formula & symmetry & theory & density of states within about 0.2 eV of the Fermi level [states/eV per atom] \\
\hline
Ru-Ir compound Ru$_{5}$Ir & #187 & GGA-PBEsol & 0.805 \\